Simulation summary

compound  space group  functional  remark  maximum zone-center phonon frequency (no LO-TO splitting) [cm-1]
CaCoSn  P4/nmm  HSE06  without LO-TO splitting  200